Simulation summary

InGa$_4$AlN$_6$ (indium gallium aluminum nitride) (space group P3), -1.5% uniaxial strain along [0001], other dimensions held by PBEsol => optical transition energy (median) 7.254 eV, energy relative to the unstrained structure 3.037 meV/atom, uniaxial normal stress (compression negative) -5.307 GPa
Ge$_3$Si$_2$C (space group P3m1) by SevenNet-0 (machine-learned potential) (remark: doubtful: it relaxed to a cell whose proportions differ from the given one's by over 8%) => second-order elastic constant C$_{44}$ 28.48 GPa, Poisson's ratio (Voigt–Reuss–Hill average) 0.365, Vickers hardness predicted by an empirical model 3.962 GPa, polycrystalline P-wave velocity 5.225 km s⁻¹, transverse elastic wave velocity in the polycrystal 2.407 km s⁻¹, θ$_D$ from elastic constants 311.1 K